First-principles data

At the HISS level, interstitial hydrogen in amorphous indium silicon zinc oxide (In:Si:Zn = 3:1:2) (model 4 (145 atoms/cell), Fermi level at EC, reservoir ½H2) (remark: a learned potential made the glass; the activation energy is too high, to judge by measurements on In-Ga-Zn oxides) shows a lowest formation energy plus long-range migration barrier (charge +1) of 0.45 eV. At the rev-vdW-DF2 with HSE06 band edges level, I on P's site in In4AsP3 (space group P-43m) (an ordered alloy, with the pure elements as reservoirs) (remark: not converged with the cell's size; not checked against measurements) shows a formation energy with Fermi level in mid gap of 0.63 eV and a most stable charge with Fermi level in mid gap of 2 e. At the PBEsol on HSE06 geometries level, a Zn–vacancy defect pair (Zn_Ga–V_O) in monoclinic IGZO (space group No. 10) (Ga and Zn ordered in rows, charge 0, spin 1/2, on the O site with 2 Ga and 2 Zn at a mean 1.99 Å, about Cs symmetry, nucleus: O with 2 Ga at 1.87 to 1.95 Å and 2 Zn at 2.05 to 2.21 Å, 2.21 Å from the atom with the most spin, mean of 2 alike) (remark: this charge is never the stable one) shows an isotropic ¹⁷O hyperfine coupling a of -56.6 MHz, an axial ¹⁷O hyperfine coupling b (A∥ = a + 2b) of -4.43 MHz and a net spin on the atom (in its Voronoi cell) of 0.039 electrons. According to DD-RSH-CAM, Pd incorporated on the Si sublattice (Pd_Si) in tetragonal ordered Ge0.25Si0.75 (space group No. 115) (ordered alloy, Wyckoff 1c, site NN: 4 Si, d_avg = 2.36 Å) (remark: this method missed its lab check on levels) has a zero phonon line (electron capture at charge +1) of 0.66 eV. At the r2SCAN with half a core hole level, an O atom (neighbours Ga at 1.80 Å (which has 4 O), Zn at 1.94 Å (4 O), In at 2.09 Å (5 O)) in amorphous oxide with a metal composition of In:Ga:Zn = 1:4:1 (no defects, quench #5, broadening = 1 eV, energy calibrated to expt. ZnO peak) (remark: not checked against measurements; a learned potential made the glass) shows a peak cross-section of the O K-edge absorption (1st of 2 peaks) of 1.08 Mb and a peak cross-section of the O K-edge absorption (2nd of 2 peaks) of 0.94 Mb. At the DFT-HSE06 level, W incorporated on the La sublattice (W_La) in bixbyite lanthanum oxide (Wyckoff 24d, CN = 6 (O), d_avg = 2.45 Å) (remark: a charge may not be stable) shows a lowest stable charge of -2 e. According to HISS + one-dimensional multiphonon theory with HSE06 coupling, C incorporated on the O sublattice (C_O) in orthorhombic hafnium oxide (space group No. 29) (O sublattice position coordinated by 4 Hf atoms, mean separation 2.18 Å, total spin magnetization 0 μB (charge state +2), 1 μB (charge state +1), metastable state of the +1 defect) (remark: it has rearranged away from the named sites; from an extrapolated curve; near or past the s-wave limit, so it only shows fast capture; such values missed their lab check badly, and real capture can be far faster) has a direct multiphonon capture cross-section at 300 K (electron capture at charge +2) of 1.5e-14 cm². At the HISS level, Ti incorporated on the Al sublattice (Ti_Al) in rhombohedral lanthanum aluminate (space group No. 167) (spin-polarized, total moment 0 μB at charge state +1 and 1 μB at charge state 0) (remark: such values missed their lab check) shows an emission width at 0 K (electron capture at charge +1) of 0.58 eV and an emission width at 0 K (hole capture at charge 0) of 0.58 eV. At the DFT-PBEsol level, perovskite SrTiO3 with 6 Ca for Sr and 6 Zr for Ti in 8 formula units (one quasi-random cell, stress-free) (remark: not checked against measurements; the perovskite cell's tilts and polarity may come from its cation order) shows an energy relative to 0.25 perovskite SrTiO3 + 0.75 perovskite CaZrO3 of 97.6 meV per formula unit. According to DD-r2SCAN, substitutional Y (Y_C) in cubic diamond (carbon) (spin-polarized, total moment 1 μB at charge state +2 and 0 μB at charge state +1) (remark: may be a broken-symmetry spin state; the spin is unsure) has a transition level above valence band (+2/+1) of 0.39 eV and a transition level below conduction band (+2/+1) of 5.19 eV. At the r2SCAN ΔSCF level, an O atom (neighbours In at 2.06 Å (which has 6 O), In at 2.06 Å (7 O), In at 2.08 Å (6 O)) in amorphous In-Ga oxide (In:Ga = 2:1) (defect-free, quenched sample 7) (remark: not checked against measurements; a learned potential made the glass) shows a core-level O 1s binding-energy shift (relative to its element's mean in the defect-free film) of -0.55 eV. At the optB88-vdW on rev-vdW-DF2 geometries level, an ordered monolayer of the phosphonic acid C10H6F17O3P (R-PO(OH)2 → RPO3H* + ½ H2, R = 1H,1H,2H,2H-perfluorodecyl) on adsorbate-free Rh(111) surface (2.68 × 10¹⁴ molecules/cm², 1 per cell) (remark: not checked against measurements; noisy by about 0.05 eV) shows a work function of the uncoated surface of 5.46 eV. At the TASK level, B on Si's site with added H near the interface of SiO2 on Si0.75Ge0.25(001) strained to Si (3.5 Å into the Si0.75Ge0.25 from interface 1) (remark: one site in one model; shallow levels aren't counted) shows a stable charge across the gap of Si0.75Ge0.25 of 0.00 e. At the rev-vdW-DF2 on r2SCAN+rVV10 geometries level, the reaction P=O + H2 → P(H)-OH of one molecule with one P=O bond in PSG with a 1:8 P:Si atomic ratio (modeled as Si32P4O74) (mean value for 3 representative bonds) (remark: the same calculation in r2SCAN+rVV10 missed its lab check on reaction energies; the glass is a bond-switching model) shows a reaction energy (from the free gas and the empty glass, negative if favourable) of 0.65 eV. At the r2SCAN+rVV10 level, one C guest atom on free-standing monolayer h-BN containing a four-atom pore (one N site and its three neighbours) with 6 rim O substituents (remark: barely checked against measurements; the atom pulls one of the sheet's from its place) shows a binding energy (at its deepest site, against the free atom, positive if bound) of 3.58 eV and an energy relative to an adatom on the pristine sheet (at its deepest site) of -2.51 eV. At the DFT-HSE06 level, a N–Sn defect pair (N_O–Sn_In) in bixbyite indium oxide (space group No. 206) (minimum-energy configuration at every charge state) (remark: the supercell may bias an open shell's anisotropy; not checked against measurements) shows a slope of the formation energy with tensile biaxial strain in the (001) plane (charge +1, Fermi level at the valence band top, minimum over orientations) of -21 meV/%, a slope of the formation energy with tensile biaxial strain in the (001) plane (charge +1, Fermi level at the valence band top, maximum over orientations) of 26 meV/%, a slope of the formation energy with tensile strain under uniaxial stress along [110] (charge +1, Fermi level at the valence band top, minimum over orientations) of -13 meV/% and a slope of the formation energy with tensile strain under uniaxial stress along [110] (charge +1, Fermi level at the valence band top, maximum over orientations) of 19 meV/%. At the B3LYP-D4/C-PCM with 12 explicit outer waters level, [WO2(H3SiO4)2(OH)(H2O)]- (solvent: water) (octahedral, singlet, ligand bound by 2 O, protonated at O ×6; ligand, in any protonation state: silicate) shows a mean bond length from W to the ligand's O of 2.002 Å, a mean bond length from W to oxo of 1.756 Å, a mean bond length from W to hydroxide of 1.945 Å, a mean bond length from W to water of 2.469 Å, a number of hydrogen bonds donated to the outer waters of 4 and a number of hydrogen bonds accepted from the outer waters of 8. At the ωB97M-V//r2SCAN+rVV10 level, the ligand transfer F* + Al(CH3)3 → CH3* + AlF(CH3)2, which hands CH3 to a top Al atom (originally bonded to 2 O and 2 F; already with 1 CH3 in place of as many F) on surface-fluorinated α-Al2O3(0001), 10.2 F nm⁻² (1.37 nm² surface cell) (remark: not checked against measurements; the starting surface has a lower form) shows an adsorption energy before reaction (negative if bound) of -1.35 eV. At the DFT-r2SCAN level, crystalline InGaZnO4 (R3m) containing 4.9×10²⁰ cm⁻³ of substitutional Ge on 4% of the Zn positions (host crystal with unmixed Ga and Zn layers at its undoped r2SCAN lattice constants, regularly spaced neutral dopants, without spin-orbit effects) (remark: not checked against measurements) shows a Fermi level above the conduction band edge (undoped host with as many electrons in jellium) of 1.140 eV. At the ωB97M-V/C-PCM//B3LYP-D4 level, the aqueous cleavage of the Si-O bond of Si(CH3)(OH)2-OSiH3 (a cluster model of a low-k organosilicate) by HF2⁻ (no further explicit waters, etchant at 1 mol/L, associative path) (remark: this method missed its lab check; with so few waters the separated reactants lie too high, so the etchant seems too reactive) shows a Gibbs energy of the reactant complex relative to the separated reactants (25 °C) of -4.8 kJ/mol, a Gibbs energy of the first transition state relative to the separated reactants (Si-F forms, 25 °C) of 40.9 kJ/mol, a Gibbs energy of the intermediate relative to the separated reactants (adduct, 25 °C) of 29.4 kJ/mol, a Gibbs energy of the second transition state relative to the separated reactants (Si-O breaks, 25 °C) of 40.1 kJ/mol and a Gibbs energy of the product complex relative to the separated reactants (25 °C) of 2.1 kJ/mol. According to DD-r2SCAN, C on Si's site next to Mg on Si's site in β-Si3N4 (space group P63/m) (in its lowest form at each charge) (remark: the supercell may bias an open shell's anisotropy; not checked against measurements) has a slope of the formation energy with tensile biaxial strain in the (001) plane (charge -1, Fermi level at the valence band top) of -235 meV/%, a slope of the formation energy with tensile strain under uniaxial stress along [100] (charge -1, Fermi level at the valence band top, minimum over orientations) of -182 meV/% and a slope of the formation energy with tensile strain under uniaxial stress along [100] (charge -1, Fermi level at the valence band top, maximum over orientations) of 60 meV/%. At the DFT-r2SCAN level, a Ge–Si defect pair (Ge_Si–Si_i) in silicon (net spin moment: 1 μB for charge +1, 0 μB for charge 0, metastable defect configuration for charge 0) (remark: one charge is never the lowest (negative U); it has rearranged away from the named sites) shows a mass-weighted displacement ΔQ between the charge states (+1/0) of 4.48 amu^½ Å and a largest displacement of an atom between the charge states (+1/0) of 0.78 Å. According to r2SCAN ΔSCF on r2SCAN+rVV10 geometries, a surface Al atom (bonded to 9 Al, and to C of the adsorbate; 0.2 Å above the adsorbate-free surface's top heavy atom; one of 2 alike) beside intact adsorbed CF2 on bare Al(111) slab (adsorbate coverage of 0.91 per nm²) (remark: its lab check passed, but had no case like this; at best metastable, as a reacted form is lower) has a core-level Al 2p3/2 binding energy (from the Fermi level, calibrated to one measured line) of 72.58 eV, a core-level Al 2p3/2 binding-energy shift (relative to the substrate's own line) of -0.07 eV, an initial-state part of the Al 2p3/2 shift (relative to the substrate's own line) of -0.12 eV and a final-state (screening) part of the Al 2p3/2 shift (relative to the substrate's own line) of 0.05 eV. At the r2SCAN+rVV10 level, the band of the C-C stretch of CH bonded to two C and Pt (mixed with the bend of CH bonded to two C and Pt; bend of CH bonded to two C, Ir and Pt; the highest in wavenumber of 3 such; one mode per cell) at the reacting site after the step Pt(MeCp)Me3 → C9H15Pt* + H* (Pt(MeCp)Me3 dissociates at a C-H bond of the ring's methyl) on bare iridium (111) substrate (cell area 1.0 nm²) (remark: the product may have lower forms) shows a mean length of the stretching bonds of 1.406 Å, a Cartesian force constant between the bond's two atoms (along the bond) of 31.4 eV/Å² and a share of the named motion in the band of 31 %.